Simulation summary

ZnPt₃La₂Sb₄ [P-4m2] by MACE-MPA-0 (machine-learned potential) -> formation energy -0.8 eV per atom
Cu₂Ba₂PSbF₂ [P4mm] by vdW-DF-cx (remark: doubtful: it includes the strain energy of another functional's geometry) -> formation energy -1.8 eV per atom
CdAu₂GeS₄ [Amm2] by DFT (r2SCAN) -> formation energy -0.2 eV per atom
Mn2CuGa [P4/mmm] by SevenNet-l3i5 (machine-learned potential) -> formation energy 0.0 eV per atom
CuAg₄Co₃ [P2/m] by SevenNet-0 (machine-learned potential) -> formation energy 0.4 eV per atom
Al₂In₄NP₅ [Pm] by hybrid DFT (HSE06) (remark: doubtful: it includes the strain energy of another functional's geometry) -> formation energy -0.3 eV per atom
Al₂NiRh₄Cr [P4/mmm] by DFT-PBEsol -> formation energy -0.5 eV per atom
PtSnTe₄ [C2/m] by hybrid DFT (HSE06) (remark: doubtful: it includes the strain energy of another functional's geometry) -> formation energy -0.3 eV per atom
NbPdSe [P2₁3] by DFT-PBEsol -> formation energy -0.2 eV per atom
Zr₂HfO₆ [P-3m1] by DFT (LDA) -> formation energy -3.9 eV per atom
ordered MnCo₂Si₀.₅Ge₀.₅ [P4/mmm] by r2SCAN-L (remark: doubtful: it includes the strain energy of another functional's geometry) -> formation energy -0.4 eV per atom
Cu₂AgNi₃Sb₂ [R3m] by r2SCAN+rVV10 (remark: doubtful: it includes the strain energy of another functional's geometry) -> formation energy 0.1 eV per atom
AlCo₂Hf [P4/mmm] by DFT (r2SCAN) -> formation energy -0.5 eV per atom
RuY [Pm-3m] by PET-OMAD-S (machine-learned potential) -> formation energy -0.2 eV per atom
ZnIrLa [P-62m] by hybrid DFT (HSE06) (remark: doubtful: it includes the strain energy of another functional's geometry) -> formation energy -0.7 eV per atom
TiAs4 [Cmmm] by DFT (r2SCAN) (remark: doubtful: it includes the strain energy of another functional's geometry) -> formation energy -0.2 eV per atom
WTaS₃Se [P3m1] by LAK (remark: doubtful: it includes the strain energy of another functional's geometry) -> formation energy -0.9 eV per atom
PbZnNi₆ [P-6m2] by AM05 (remark: doubtful: it includes the strain energy of another functional's geometry) -> formation energy 0.1 eV per atom
GeSSe [Pm] by rev-vdW-DF2 -> formation energy -0.2 eV per atom
Ga₂Sc₃In₂As₇ [I4mm] by rMS-RPBEl (remark: doubtful: it includes the strain energy of another functional's geometry) -> formation energy -0.5 eV per atom
Rh₃Pt₁₂Co [P4/mmm] by DFT-PBEsol -> formation energy 0.0 eV per atom
Sn₂CuAg₂Ni [Immm] by DFT (r2SCAN) -> formation energy 0.1 eV per atom
CdPdZrMg [F-43m] by MS-B86bl -> formation energy -0.4 eV per atom
AlAu₂Pd₂ [I4/mmm] by SCAN+rVV10 -> formation energy -0.6 eV per atom
PdBa₂O₃ [Immm] by MACE-MPA-0 (machine-learned potential) -> formation energy -2.1 eV per atom
ZnEu₂As₂ [P6₃mc] by PBE+U -> formation energy -0.9 eV per atom
AuScPbSe₃ [P2₁/m] by MS1 (remark: doubtful: it includes the strain energy of another functional's geometry) -> formation energy -0.9 eV per atom
Rh₂FeGe [Fm-3m] by DFT-PBEsol -> formation energy -0.3 eV per atom
Zn₂Pb₄MgTe₇ [Imm2] by MACE-MPA-0 (machine-learned potential) -> formation energy -0.4 eV per atom
CaPt2Al [P4/mmm] by RPA@r2SCAN -> formation energy -0.9 eV per atom
CuZnSi₂O₆ [R3] by DFT (r2SCAN) -> formation energy -2.2 eV per atom
In₅N₃As₂ [I4/mmm] by DFT (LDA) (remark: doubtful: it includes the strain energy of another functional's geometry) -> formation energy 0.2 eV per atom